Simulation summary

Compound; Symmetry; Theory; Compression modulus [GPa]
GeC3; Imm2; DFT (PBEsol); 262
Sc2NiAl; P4/mmm; DFT (PBEsol); 95
ZrPt6Al; P4/mmm; MACE-MPA-0 (machine-learned potential); 235
MgHf2C; P63/mmc; PET-MAD-S 1.6 (machine-learned potential); 87